formula; space group; system; method; remark; substitutional energy [eV]
FrMnSb; P4/nmm, no. 129; Si-for-Sb substitution (SiSb), 1-in-8 replacement; hybrid DFT (HSE06); -; 2.2
2H-ScCuO2; -; Ir-for-Cu substitution (IrCu), 1-in-8 replacement; hybrid DFT (HSE06); -; 2.7
4H-Ge; -; substitutional Ir (IrGe) (site 2 of 2), 1-in-32 replacement; DFT-LDA; doubtful: it includes the strain energy of another functional's geometry; 0.9
HfNi2Si2; I4/mmm, no. 139; As-for-Si substitution (AsSi), 1-in-18 replacement; DFT (PBEsol); -; 0.7
ZnN6; P1, no. 1; In-for-Zn substitution (InZn), 1-in-4 replacement; r²SCAN+D4; -; 1.5
RaB2SnO6; R-3, no. 148; P-for-O substitution (PO), 1-in-18 replacement; DFT (PBEsol); doubtful: the cell isn't fully relaxed; 6.2
La5Ru3Al2; I2_13, no. 199; Ir-for-Ru substitution (IrRu), 1-in-12 replacement; vdW-DF3-opt2; -; -0.9
ZrTiCu; P4/nmm, no. 129; Ag-for-Ti substitution (AgTi), 1-in-8 replacement; DFT (PBEsol); -; 1.2
Ta2Cr2O11; R-3m, no. 166; H-for-O substitution (HO) (site 3 of 3), 1-in-22 replacement; DFT (r2SCAN); doubtful: it includes the strain energy of another functional's geometry; 3.0
beta-GaS; P63/mmc; B substituting for Ga, 1 in 16; r²SCAN+D3(BJ); -; 1.6
IrCuAl2; Cmme, no. 67; Sn-for-Al substitution (SnAl) (12-fold site), 1-in-24 replacement; vdW-DF3-opt1; doubtful: it includes the strain energy of another functional's geometry; 2.4
ZrPt7Ge2; Fmmm; Fe substituting for Pt (10-fold site), 1 in 21; vdW-DF2; doubtful: it includes the strain energy of another functional's geometry; 0.6